r2SCAN+rVV10 run on S5Te3V2W2 (space group P3m1, #156), Mo_W (next to 6 Te), substituted fraction x = 1/6 finished: density of states N(E) averaged over approximately EF ± 0.4 eV = 0.261 states/eV per atom, DOS spin polarization near EF = -7.02 %, net μ_spin per cell = 5.875 μ_B, maximum atom-resolved spin moment = 1.109 μ_B
r2SCAN+D3(BJ)-ATM run on AgO4Ru (space group P-1, #2), (010) surface plane, t_film = 4.8 Å finished: density of states N(E) averaged over approximately EF ± 0.2 eV = 0.214 states/eV per atom
PET-OMat-S (machine-learned potential) run on RhZnSb (space group F-43m) finished: longitudinal wave velocity of the polycrystalline aggregate = 3.944 km/s, polycrystalline shear wave velocity = 1.317 km/s, elastic Debye temperature θD = 166.2 K
TM run on PtAu3 (space group Pmmm), (110) surface, 9.3 Å film finished: vacuum work function = 5.37 eV
PBEsol+DMFT run on Al3NiPt2 (space group R3m, #160) finished: highest long-lived on-site d-electron moment in the paramagnetic (PM) phase = 0.148 μ_B, max. instantaneous d moment = 1.032 μ_B
hybrid DFT (HSE06) run on CdSnGe2O6 (space group C2/c), (001) surface, 10.5 Å film finished: valence band maximum below the vacuum level = 6.19 eV
vdW-DF2 run on Ni2Ru5 (space group R-3m, #166) finished: calculated band gap = 0.00 eV
DFT (r2SCAN) run on Ge2HfO8Ti (space group Imm2, #44), H_i^×, 24 atoms per supercell (remark: doubtful) finished: net μ_spin per cell = 1 μ_B, maximum atom-resolved spin moment = 0.446 μ_B
DFT (r2SCAN) run on CuSi3Y (space group P2/m, #10) finished: shortest nearest-neighbor distance = 2.301 angstrom
DFT (r2SCAN) run on Ga3Al2As5 (space group C2/m) finished: formation energy from the elements = -0.12 eV/atom
DFT (LDA) run on Cu2Pt3W (space group P4/mmm, #123), (110) surface plane, t_film = 7.8 Å finished: specific surface energy = 2.94 J/m^2
DFT-PBEsol run on K3OI (space group Pm-3m), S substituting for I, 1 in 7 finished: net μ_spin per cell = 1 μ_B, maximum atom-resolved spin moment = 0.152 μ_B